Simulation summary

[DFT (r2SCAN)] Y5PtZn4 (space group P4/mmm), (101) surface, 13.8 Å film: surface energy = 1.36 J/m2
[r2SCAN+SOC] (10-10) Y3GeTe2 surface (space group P-3m1), 11.0 Å film (remark: doubtful: it includes the strain energy of another functional's geometry): surface energy = 1.11 J/m2
[hybrid DFT (HSE06)] (010) Co4Pt3Ni surface (space group Immm), 7.5 Å film (remark: doubtful: it includes the strain energy of another functional's geometry): surface energy = 1.66 J/m2
[DFT-PBEsol] (101) Nb4VGa3 surface (space group I4/mcm), 8.9 Å film: surface energy = 2.40 J/m2
[hybrid DFT (HSE06)] Cu2GeS2Se (space group Imm2), (010) surface, 11.2 Å film (remark: doubtful: it includes the strain energy of another functional's geometry): surface energy = 0.30 J/m2
[SCAN+rVV10] (100) ordered InCl0.6I0.4 surface (space group C2/m), 19.0 Å film (remark: doubtful: it includes the strain energy of another functional's geometry): surface energy = 0.05 J/m2
[PBEsol+SOC] (111) fcc Co surface, 10.0 Å film: surface energy = 2.47 J/m2; vs measured: Co (Fm-3m): mean surface energy 2.282 J/m² (high temperature, near melting point)
[DFT-PBEsol] (110) LuZn2 surface (space group Imma), 9.1 Å film: surface energy = 1.59 J/m2
[PET-OMAD-S (machine-learned potential)] Rh3BSn (space group I4/mcm), (100) surface, 5.7 Å film: surface energy = 1.83 J/m2
[DFT-PBEsol] (010) Hf3Zr6N surface (space group Cmc2_1), 8.4 Å film: surface energy = 1.89 J/m2
[PET-OMat-S (machine-learned potential)] (100) Ag3AsS4 surface (space group Pmn2_1), 7.7 Å film: surface energy = 0.20 J/m2
[hybrid DFT (HSE06)] (10-11) AlB2-type ScB2 surface, 4.3 Å film (remark: doubtful: it includes the strain energy of another functional's geometry): surface energy = 2.59 J/m2
[SevenNet-l3i5 (machine-learned potential)] (101) VMo4Si3 surface (space group I4/mcm), 6.4 Å film: surface energy = 2.25 J/m2
[PET-OMat-S (machine-learned potential)] (110) VNi2Al surface (space group P4/mmm), 7.5 Å film: surface energy = 2.14 J/m2
[hybrid DFT (HSE06)] (11-20) YZrB4 surface (space group P6/mmm), 9.6 Å film (remark: doubtful: it includes the strain energy of another functional's geometry): surface energy = 3.04 J/m2
[hybrid DFT (HSE06)] TiIr (space group Cmcm), (010) surface, 4.1 Å film (remark: doubtful: it includes the strain energy of another functional's geometry): surface energy = 2.51 J/m2